With r²SCAN, we obtain for ZrMn2As2 in I4/mmm (remark: without LO-TO splitting) a highest-frequency Γ mode without LO–TO splitting of 297 1/cm.

Calculations on ordered Cs0.5K0.5Na0.75Li0.25Te in Fmm2 with r²SCAN yield a relative permittivity ε_r (electronic contribution, averaged over directions) of 3.965 and a direction-averaged n(0) of 1.991.

Calculations on Mg2Zn5S5Te2 in R3m with HSE yield an effective mass of electrons of 0.20 m0.

Calculations on SnPbSi2O8 in C2/m (with the lattice vectors of SnGeSi2O8) with B1WC yield a computed electronic band gap of 4.15 eV.

With GGA-PBEsol, we obtain for Sc6Co3RuNi2 in I4mm a net magnetization of 0.05 μ_B/atom.

Calculations on Y2Si3N6 in C2/m with r²SCAN yield an E_form of -1.23 eV/atom.

With GGA-PBEsol, we obtain for HgAl2Se2 in C2/m a unit-cell edge length a of 6.423 Å, a b of 3.712 Å, a lattice parameter c of 11.39 Å, a volumetric mass density of 5.134 g/cm3, a nearest-neighbor distance averaged over all atoms of 2.700 Å and an average distance between Al and its 4 nearest neighbours of 2.478 Å.

With GGA-PBEsol, we obtain for ordered Mg0.6Cd0.4O in R-3m (remark: without LO-TO splitting) a highest-frequency Γ mode without LO–TO splitting of 594 1/cm.